Simulation summary

With DFT-r2SCAN, we obtain for Pb₂CaNP in P4/mmm, #123 a ρ_calc of 7.199 g cm⁻³, a mean nearest-neighbour distance of 2.614 Å, a cell parameter a of 4.948 Å, a c of 4.706 Å and an average distance from the P site to its 12 nearest neighbors of 3.442 Å.
Measurements on Cu3SbS4 (famatinite, I-42m) find a density of 4.635 g/cm³ (300 K). With DFT-r2SCAN, we obtain for Cu3SbS4 in P-43m (P-42m order) (remark: doubtful: a label or description may not fit the structure that was computed) a ρ_calc of 4.718 g cm⁻³ and a mean nearest-neighbour distance of 2.308 Å.
Calculations on lead metatantalate (PbTa₂O₆) in P4/mmm, #123 with DFT-HSE06 yield a ρ_calc of 8.897 g cm⁻³, a mean nearest-neighbour distance of 2.051 Å, a cell parameter a of 3.940 Å, a c of 7.995 Å and an average distance from the Pb site to its 12 nearest neighbors of 2.758 Å.
Calculations on Ba3SrW2O6F8 in P1 with DFT-r2SCAN yield a ρ_calc of 6.071 g cm⁻³, a mean nearest-neighbour distance of 2.172 Å, a cell parameter a of 7.118 Å, a b-axis length of 7.316 Å, a c of 7.386 Å and an average distance from the Sr site to its 8 nearest neighbors of 2.642 Å.